According to ωB97X-D3(BJ), the gas-phase reaction CH3CH2SH + Si(OH)3(Si(OH)3) → SiH(OH)3 + Si(OH)3(SCH2CH3) (second reactant: a molecular model of an oxygen vacancy, which is an Si-Si bond; surface modeled: silica) has a H–S bond distance (reacting bond, first reactant) of 1.34 Å, a Mayer bond order of the reacting H-S bond in the first reactant of 0.97, a Si–Si distance of the second reactant's reacting bond of 2.32 Å, a Si-Si Mayer bond order (reacting bond, second reactant) of 0.88 and a Hirshfeld stockholder charge on the Si atom where the second reactant reacts of 0.42 e.
At the ωB97X-D3(BJ) level, the gas-phase reaction CH3CH2SH + Si(O)(OSiH3)2 → Si(OH)(OSiH3)2(SCH2CH3) (second reactant: a molecular model of a silanone, which is an Si=O; surface modeled: silica) shows a H···S distance for the cleaved bond in the product of 3.15 Å, a MBO of the broken H–S bond in the product of 0.00, a new H–O bond length in the product of 0.96 Å, a Mayer bond order between the newly bonded H and O atoms in the product of 0.92, a new Si–S bond length in the product of 2.11 Å and a Mayer bond order between the newly bonded Si and S atoms in the product of 1.17.